DFT results

1. monoclinic YSc$_{2}$N$_{3}$ in P2$_{1}$/m, no. 11: PET-OMAD-S (machine-learned potential) Voigt–Reuss–Hill shear modulus 141.1 GPa, Hill-averaged Young's modulus 337.9 GPa, Γ-point frequency of the computational cell's topmost phonon branch 633.0 1/cm, energy relative to the P2/m ordering -16.37 meV/atom, VRH Poisson's ratio 0.198, longitudinal sound velocity v$_{l}$ (polycrystalline) 8.642 km/s
2. monoclinic Sc$_{2}$GaY$_{3}$N$_{6}$ in Cm, no. 8: PET-MAD-S 1.6+D3(BJ) (machine-learned potential) Voigt–Reuss–Hill shear modulus 109.9 GPa, Hill-averaged Young's modulus 265.5 GPa
3. cubic K$_{3}$Bi: PBEsol Voigt–Reuss–Hill shear modulus 6.80 GPa, Hill-averaged Young's modulus 17.36 GPa, c$_{11}$ 15.90 GPa, c$_{12}$ 11.51 GPa, c$_{44}$ 13.81 GPa
4. orthorhombic Mn$_{2}$Fe$_{2}$N in Pmma, no. 51: MACE-MPA-0 (machine-learned potential) Voigt–Reuss–Hill shear modulus 90.47 GPa, Hill-averaged Young's modulus 227.3 GPa